Calculations on the reaction N (adatom) + Si (top layer) → N (top layer) + Si (adatom) (incorporation of an adatom) on unpassivated, adsorbate-free Si(001) surface, 2×1 (surface cell area 2.36 nm²) with r2SCAN+rVV10 yield a mean length of the N atom's bonds to the host (as an adatom) of 1.65 Å and a mean length of the N atom's bonds to the host (in the top layer) of 1.81 Å.